With DFT-LDA, we obtain for a neutral B vacancy in HZn2BO4 (space group P21) (32-atom cell, from the pure elements) (remark: doubtful: it includes the strain energy of another functional's geometry) a formation enthalpy of 10.28 eV. Calculations on a (110)-cut slab of Al3CuFe2 (approximately 8 Å thick) with HSE12s yield a calculated energy band gap of 0.00 eV. With DFT-LDA, we obtain for CoGaNi2 (space group P4/mmm) a N(E) within ~0.4 eV of E_F of 1.258 states/eV per atom, a near-E_F spin polarization of -45.87 %, a maximum site-projected spin moment of 1.071 Bohr magnetons, an E_MAE (easy axis > 0) of 0.064 meV/atom, an E_MCA/V (easy axis positive) of 0.937 MJ/m³ and an orbital part of the moment on the most strongly magnetic element of 0.089 Bohr magnetons. Calculations on CrIr2Rh (space group I4/mmm) with HSE06 hybrid DFT yield a N(E) within ~0.4 eV of E_F of 0.762 states/eV per atom, a near-E_F spin polarization of 9.61 % and a maximum site-projected spin moment of 3.143 Bohr magnetons. Calculations on a Zr dopant on a Ca site in AuCa2Si3Zn4 (space group P-4m2) (1 of 8 replaced) with HSE06 hybrid DFT yield a N(E) within ~0.4 eV of E_F of 0.217 states/eV per atom. With rVV10, we obtain for Sc2S2BrI (space group Pmm2) a wavenumber of the lowest-lying optical phonon at the Brillouin zone centre (negative if imaginary) of 58.53 cm^-1. Calculations on Au2La3Si4 (010) (space group C2/m) (4.2 Å thick layer) with optB88-vdW yield a calculated energy band gap of 0.00 eV. Calculations on a neutral Ca vacancy in Ca2Pd3AuSi4 (space group P-4m2) (40-atom cell) with r2SCAN meta-GGA yield a N(E) within ~0.4 eV of E_F of 0.461 states/eV per atom. With vdW-DF-cx, we obtain for a neutral missing Ca atom in Al2CaLaSi2 (space group P-3m1) (24-atom host supercell) a N(E) within ~0.4 eV of E_F of 0.451 states/eV per atom. With PBEsol+DMFT, we obtain for Br6Cs2Mn (space group Fm-3m) a largest persistent d-electron local moment in the paramagnet of 3.437 Bohr magnetons and a maximum equal-time d-shell moment of 3.639 Bohr magnetons. Calculations on a neutral missing La atom (next to 1 As, 3 S and 2 Sn) in AsLa4S2Sn (space group P2/m) (32-atom simulation cell, with respect to the elemental phases) with DFT (PBEsol) yield a formation enthalpy of 3.81 eV. With DFT (PBEsol), we obtain for the (0001) surface of ZrZn3 (space group P63/mmc) (8.6 Å film) a surface energy σ of 1.62 J/m². Calculations on HfMgNiZn (110) (space group F-43m) (6.7 Å thick layer) with HISS+SOC (remark: doubtful: it includes the strain energy of another functional's geometry) yield a surface energy σ of 1.57 J/m². With DFT (PBEsol), we obtain for an As dopant on a Si site (next to 2 Ir, 2 Ni, 2 Pt and 2 Si) in IrNi2PtSi4 (space group Pm) (6.25% As doping) a N(E) within ~0.4 eV of E_F of 0.283 states/eV per atom. Calculations on a Cr dopant on a Mn site in Fe3MnN4 (space group I-42m) (1 of 4 replaced) with PET-OMat-S (machine-learned potential) yield a substitution energy of -0.14 eV. Calculations on a neutral Te-on-As antisite defect (site 1 of 3) in As5Sc6Te (space group C2/m) (36-atom host supercell) with MS1 (remark: doubtful: the average over energy may be far from the value at the Fermi level itself, and can even change the other way) yield a N(E) within ~0.4 eV of E_F of 0.244 states/eV per atom. Calculations on AcO3Sc (space group Imma) with DFT (PBEsol) yield a calculated widest band gap in the vicinity of the Fermi level of 4.008 eV and a calculated E_LUMO − E_HOMO of 4.008 eV. Calculations on HgS2SeZn2 (space group R3m) with Stillinger-Weber (force field) yield an elastic stiffness constant C44 of 25.05 GPa, a ν (Hill average) of 0.348, an isotropic aggregate V_P of 4.347 km s⁻¹, a S-wave velocity of the polycrystalline material of 2.097 km s⁻¹ and a Debye temperature from elastic constants of 249.2 K. Calculations on Sc substituting for Ti (site 2 of 2) in Ti2WMoC3 (space group P1) (1 in 8) with HSE06 hybrid DFT yield a N(E) within ~0.4 eV of E_F of 0.303 states/eV per atom. With r2SCAN meta-GGA, we obtain for ScSe (space group P-6m2) a lattice constant a of 3.666 Å, a cell parameter along the c axis of 3.546 Å, a density of 4.985 g/cm3, a ⟨d_NN⟩ of 2.761 Å and a shortest nearest-neighbor distance of 2.761 Å. With DFT (PBEsol), we obtain for HgMg3STe4Zn (space group Cm) a Zn–neighbour distance averaged over the 4 closest atoms of 2.581 Å and a Hg–neighbour distance averaged over the 4 closest atoms of 2.767 Å. Calculations on Au8In2SnPbSb4 (space group Cmmm) with r²SCAN+SOC yield a N(E) within ~0.4 eV of E_F of 0.412 states/eV per atom. Calculations on an Ir dopant on a Sn site in Ruddlesden-Popper Ba2O4Sn (space group I4/mmm) (1 of 5 replaced) with r2SCAN meta-GGA yield a lattice constant a of 4.145 Å, a cell parameter along the c axis of 13.26 Å, a ⟨d⟩ from the doped site to its 6 NNs of 2.039 Å and a relative change in volume per atom of -1.036 %. Calculations on VCoAs (space group Pnma) with DFT (PBEsol) yield a lattice constant a of 5.910 Å, a length of lattice vector b of 3.666 Å and a cell parameter along the c axis of 6.837 Å.